| Crystal | Symmetry | Method | Remark | E_f [eV atom⁻¹] |
|---|---|---|---|---|
| Ba₂Cu₂HfSe₄S | Cm, monoclinic | LDA | doubtful: it includes the strain energy of another functional's geometry | -1.4 |
| NbSi | Pnma, orthorhombic | WC | doubtful: it includes the strain energy of another functional's geometry | -0.6 |
| Li₄Sr₃SnSiN₆ | Cm, monoclinic | LDA | doubtful: it includes the strain energy of another functional's geometry | -0.9 |
| RbInBr₃ | Imm2, orthorhombic | r2SCAN+rVV10 | doubtful: it includes the strain energy of another functional's geometry | -1.5 |
| Sc₂CS | R-3m, rhombohedral | r²SCAN | - | -1.6 |
| Cd₃MgSe₄ | I-42m, tetragonal | LDA | - | -0.7 |
| CaTl2GeSe4 | I-42m | r²SCAN | - | -0.9 |
| BaCuO₄ | P-1, triclinic | MS0 | - | -1.3 |
| TiTaNb | I4mm | PET-OMat-S (machine-learned potential) | - | 0.1 |
| InB₅P₃Sb₃ | P3m1, trigonal | r²SCAN | - | 0.1 |
| Ta₂ZnGa₃ | R-3m, rhombohedral | rev-vdW-DF2 | - | -0.1 |
| ScNi₄Zn | F-43m, cubic | SevenNet-0 (machine-learned potential) | - | -0.4 |
| Ti₄ZrRh | P4/mmm, tetragonal | AM05 | doubtful: it includes the strain energy of another functional's geometry | -0.3 |
| GaAl₄N₂Sb₃ | I-4m2, tetragonal | LDA | - | -0.3 |
| Ti₂InN | R3m, rhombohedral | SevenNet-l3i5 (machine-learned potential) | - | -1.1 |
| Y₂PtAg | Amm2, orthorhombic | LDA | doubtful: it includes the strain energy of another functional's geometry | -0.8 |
| MgTaCu₂ | P4/mmm, tetragonal | mBEEF | - | 0.0 |
| TaReMoP₃ | Cm, monoclinic | LDA | doubtful: it includes the strain energy of another functional's geometry | -0.7 |
| Ru₂PtNi | Pmm2, orthorhombic | r²SCAN | - | 0.0 |
| Zn₄GaSn | Pmmm, orthorhombic | LDA | doubtful: it includes the strain energy of another functional's geometry | 0.1 |
| CsIrTe₂ | P6₃/mmc, hexagonal | optB88-vdW | - | -0.5 |
| Na₃AgTe | P6₃/m, hexagonal | rev-vdW-DF2 | doubtful: it includes the strain energy of another functional's geometry | -0.5 |
| ZrHfSe₂Te₂ | P2/m, monoclinic | rVV10 | - | -1.0 |
| La₄NiAl₃ | Pmm2, orthorhombic | r2SCAN+rVV10 | - | -0.3 |
| Ag₂CdSnS₃Se | Cm, monoclinic | optB86b-vdW | doubtful: it includes the strain energy of another functional's geometry | -0.4 |
| LaAgZn₂Al | Imm2, orthorhombic | HSE06 | doubtful: it includes the strain energy of another functional's geometry | -0.3 |
| PdAg | Pmmn, orthorhombic | PET-OMat-S (machine-learned potential) | - | -0.1 |
| Mg2SnSe4 | I-42m | r2SCAN+SOC | - | -1.0 |
| Nb₂CN | P3m1, trigonal | HSE06 | - | -0.4 |
| Ge₆SiO₈ | F-43m, cubic | MS-B86bl | - | -1.4 |
| LaZnSi | P6₃/mmc, hexagonal | r²SCAN | - | -0.7 |
| Y₂AgO₂ | I4/mmm, tetragonal | LDA | - | -2.7 |